First-principles data

LaRuGa6 (space group P4/mmm), 99Ru Mössbauer spectrum; r²SCAN; isomer shift against Ru metal (Ru) -0.35 mm/s; quadrupole coupling (Ru) 0.16 mm/s; field gradient Vzz (Ru) 2.03 ×10²¹ V/m²; field gradient's asymmetry (Ru) 0.00
ScRuPtZn (space group Pmmm), 99Ru Mössbauer effect; r²SCAN; isomer shift against Ru metal (Ru) -0.46 mm/s; quadrupole coupling (Ru) -0.44 mm/s; field gradient Vzz (Ru) -5.65 ×10²¹ V/m²; field gradient's asymmetry (Ru) 0.30